Calculated properties

compound & space group & functional & remark & result \\
\hline
CaTbPt6 & #123 & DFT (r2SCAN) & 4f moments left out & net magnetic moment μ 0.0 μB per atom \\
CaPtSi3 & #107 & DFT (PBEsol) & - & ΔHf -0.7 eV atom⁻¹ \\
(11-1)-oriented Ti4ON surface & #10 & DFT (r2SCAN) & - & γ_surf 2.1 J/m2 \\
Y5SbSe4 & Immm & DFT (r2SCAN) & - & spin polarization of the current (negative for minority spin) 0.00 %; smallest principal value of the plasma frequency tensor 4.37 eV; free-carrier plasma frequency along the direction where it is highest 5.59 eV; product of bulk resistivity and electron mean free path 14.9 10⁻¹⁶ Ω m²; product of bulk resistivity and mean free path along the most favourable axis 12.5 10⁻¹⁶ Ω m²; ρλ along the worst axis 19.0 10⁻¹⁶ Ω m² \\